## orthorhombic Pb3SnSeTe2S in Fmm2, no. 42
DFT (PBEsol) results
remark: doubtful: the cells may differ in a second way, such as a distortion that only some of them made, so their differences needn't come from the stated change
relative energy vs. the Pmm2 ordering with 46% heteroatomic pairs: -7.008 meV atom⁻¹